[DFT (r2SCAN)] amorphous phase of InGaZnO4 (270 K/ps quench), O atom (bonded to 2 Ga and 1 Zn; 2.75 Å from the defect) at interstitial H (charge +1; as a hydroxyl; nearest metals Ga at 2.3 Å, Ga at 2.7 Å, Zn at 2.7 Å, In at 2.8 Å and Zn at 3.0 Å) (remark: such values missed their lab check; a learned potential made the glass): nuclear quadrupole coupling constant C_Q of ¹⁷O = 3.69 MHz, quadrupole asymmetry parameter η = 0.89